{"formula": "Co₂Ti₂Dy", "sg": "I4/mmm", "case": "[100] axis strained uniaxially by +0.75%", "xc": "PBEsol+U+SOC", "net spin moment [μB per atom]": 1.0}
{"formula": "MgAt₂", "sg": "P4₂/nmc", "xc": "rVV10", "remark": "doubtful", "hole effective mass mh* harmonically averaged over directions [m0]": 1.294}
{"formula": "ZnCuMo", "sg": "P4mm", "case": "lattice fixed to that of MoIrZn", "xc": "r2SCAN", "density of states N(E) averaged over approximately EF ± 0.2 eV [states/eV per atom]": 0.426, "orientationally averaged unscreened plasma frequency [eV]": 5.312, "Drude plasma frequency for light polarized in the basal plane [eV]": 5.787, "Drude ħω_p (c-axis component) [eV]": 4.207, "orientationally averaged ρλ figure of merit [10⁻¹⁶ Ω m²]": 11.38, "resistivity–mean free path product in the basal plane [10⁻¹⁶ Ω m²]": 9.992}
{"formula": "MoTiGe", "sg": "Pmmn", "xc": "PBEsol", "vL (polycrystal) [km s⁻¹]": 6.098, "polycrystalline shear wave velocity [km s⁻¹]": 3.196, "elastic Debye temperature θD [K]": 426.4}
{"formula": "Pt3Au2Cu", "sg": "P-3m1", "case": "-1.5% uniaxial strain along [1-100], other dimensions held", "xc": "SevenNet-l3i5 (machine-learned potential)", "remark": "without LO-TO splitting", "highest Γ-point phonon frequency [cm⁻¹]": 230}
{"formula": "AlGaNAs", "sg": "P3m1", "case": "at 9 GPa", "xc": "LDA (VWN)", "density of states N(E) averaged over approximately EF ± 0.2 eV [states/eV per atom]": 0.131}
{"formula": "Pb₂GeSe₂Te", "sg": "P3m1", "case": "lattice fixed to that of Pb₂SnSe₂Te", "xc": "CAM-B3LYP", "remark": "doubtful: it relaxed to a cell whose proportions differ from the given one's by over 8%", "calculated min. direct gap [eV]": 3.694}
{"formula": "AlTi₆SiC₄", "sg": "P6̄m2", "xc": "HSE12s", "calculated bandgap energy [eV]": 0.0}
{"formula": "La₂LiC₃O₉F", "sg": "P6̄m2", "xc": "HSE06+BSE", "remark": "doubtful", "EB of the lowest-lying direct exciton [eV]": 1.384, "refractive index at 589 nm including excitonic effects": 1.778}
{"formula": "Al₅N₂P₃", "sg": "R3m", "xc": "PET-OMat-S (machine-learned potential)", "remark": "without LO-TO splitting", "highest Γ-point phonon frequency [cm⁻¹]": 689}
{"formula": "ZrHf₂SSe₅", "sg": "Cm", "case": "(001) in-plane biaxial strain of +2%", "xc": "HSE06+D3", "remark": "without LO-TO splitting", "highest Γ-point phonon frequency [cm⁻¹]": 287}
{"formula": "In₂AgCuS₂Se₂", "sg": "P1", "xc": "LAK", "remark": "doubtful: it includes the strain energy of another functional's geometry", "ΔHf [eV per atom]": -0.7}
{"formula": "Ga₄InP₃Sb₂", "sg": "R3m", "xc": "r2SCAN", "length of lattice vector a [angstrom]": 4.116, "c lattice constant [angstrom]": 50.51, "density [g cm⁻³]": 4.908, "mean nearest-neighbour (NN) spacing [angstrom]": 2.465, "distance from antimony to the closest atom in its first coordination shell [angstrom]": 2.574, "maximum first-shell Sb–neighbour separation r_max [angstrom]": 2.654}
{"formula": "Ru₂LaSi₂B", "sg": "P4/mmm", "xc": "r2SCAN", "mean atomic volume [A^3/atom]": 16}
{"formula": "ScTaO4", "sg": "I41md", "xc": "SevenNet-0 (machine-learned potential)", "bulk modulus B0 [GPa]": 188}
{"formula": "LaKO₂", "sg": "R3̄m", "case": "at 2.5 GPa", "xc": "PBEsol", "frequency of the lowest Γ-point optical mode (negative values denote imaginary frequencies) [cm⁻¹]": 99.42, "average lattice thermal conductivity at 300 K [W/m·K]": 5.990, "lattice thermal conductivity perpendicular to the c axis at 300 K [W/m·K]": 7.308, "lattice thermal conductivity parallel to c (300 K) [W/m·K]": 3.353, "direction-averaged lattice contribution to the thermal conductivity at 300 K with every element isotopically pure [W/m·K]": 6.011}
{"formula": "Zn4SSe2Te", "sg": "I-42m", "xc": "HSE06", "conduction-band effective mass [m0]": 0.14}
{"formula": "MgLiNaTe₂", "sg": "P3m1", "xc": "r2SCAN", "density [g cm⁻³]": 3.663, "mean nearest-neighbour (NN) spacing [angstrom]": 2.853, "length of lattice vector a [angstrom]": 4.607, "c lattice constant [angstrom]": 7.632, "Te-site bond distance averaged over the first neighbor shell [angstrom]": 2.983}
{"formula": "In₂Au₃Sc₂", "sg": "R3̄m", "xc": "MACE-MPA-0 (machine-learned potential)", "elastic constant C44 [GPa]": 11.14, "VRH Poisson's ratio": 0.389, "vL (polycrystal) [km s⁻¹]": 3.050, "polycrystalline shear wave velocity [km s⁻¹]": 1.299, "elastic Debye temperature θD [K]": 157.0}
{"formula": "WNb", "sg": "Fd3̄m", "xc": "optPBE-vdW", "density of states N(E) averaged over approximately EF ± 0.2 eV [states/eV per atom]": 0.656, "mean carrier speed at the Fermi energy [10⁵ m/s]": 7.314}
{"formula": "Sn2S3Se", "sg": "C2/m", "xc": "LDA", "calculated bandgap energy [eV]": 0.4}
{"formula": "Ga₂SrBa₂", "sg": "P3̄m1", "xc": "LDA", "ΔHf [eV per atom]": -0.3}
{"formula": "NiCoGe₄", "sg": "R3̄m", "xc": "r2SCAN", "density of states N(E) averaged over approximately EF ± 0.2 eV [states/eV per atom]": 0.282}
{"formula": "AgCuCa₁₀", "sg": "I4/mmm", "xc": "BEEF-vdW", "ΔHf [eV per atom]": -0.1}
{"formula": "TlCsO₂", "sg": "R3m", "xc": "PBEsol", "frequency of the lowest Γ-point optical mode (negative values denote imaginary frequencies) [cm⁻¹]": 50.83}
{"formula": "PtSn₂Se₆", "sg": "P3̄1m", "xc": "r2SCAN+rVV10", "ΔHf [eV per atom]": -0.5}
{"formula": "Zn₂CdHgTe₄", "sg": "P4̄m2", "xc": "mBJ", "hole effective mass mh* harmonically averaged over directions [m0]": 0.268}
{"formula": "AuBiTe₂", "sg": "R3̄m", "xc": "LAK", "hole effective mass mh* harmonically averaged over directions [m0]": 0.550}
{"formula": "AlGa₃P₂As₂", "sg": "P3m1", "case": "ε = +2.4% along [11̄00], all other strain components zero", "xc": "r2SCAN50", "calculated bandgap energy [eV]": 3.8}
{"formula": "ScRhSi", "sg": "P-62m", "xc": "MS1", "density of states N(E) averaged over approximately EF ± 0.2 eV [states/eV per atom]": 0.318}
{"formula": "W2Ni", "sg": "Cmmm", "xc": "HSE06", "frequency of the lowest Γ-point optical mode (negative values denote imaginary frequencies) [cm⁻¹]": 104.4}
{"formula": "Hg₃MgSeTe₃", "sg": "R3m", "xc": "HLE17", "calculated min. direct gap [eV]": 0.214}